* MoSi2 (C11b), (112)[1-10] symmetric tilt GB, Ag on Si site, substituting for Si on the boundary plane, one solute atom per 0.82 nm²: r²SCAN (remark: not checked against measurements; the solute relaxes over 1 Å off that site) energy of the segregated solute minus that of the solute on a substitutional site in bulk MoSi2 -0.91 eV